{"compound": "Ag₄ZnIn₂", "space_group": "C2/m", "method": "r2SCAN", "σ_abs/V for a small spherical nanoparticle in water at λ = 400–700 nm [μm²/μm³]": 12, "σ_abs/V for a small spherical nanoparticle in water at λ = 700–1350 nm [μm²/μm³]": 2.5}
{"compound": "Ta₄VGe₃", "space_group": "I4/mcm", "method": "r2SCAN", "per-atom electron population of the occupied Ge(4p) states": 3.0, "occupied Ge 4p band center relative to the Fermi level [eV]": -4.17}
{"compound": "BaRu₂Xe₅F₂₂", "space_group": "Fmmm", "method": "r2SCAN shifted to the HSE06 gap", "direct optical absorption onset E_onset at 1 μm⁻¹ [eV]": 3.59, "calculated optical absorption onset relative to Eg [eV]": 0.23, "direct optical absorption onset E_onset at 10 μm⁻¹ [eV]": 5.06, "α_direct at λ = 589 nm [per μm]": 0.00, "theoretical maximum power conversion efficiency of a 0.5 μm thick solar cell from direct absorption [%]": 0.8}
{"compound": "Na₂PaSe₃", "space_group": "C2/m", "method": "r2SCAN+rVV10", "largest local spin moment inside an integration sphere [μB]": 0.98}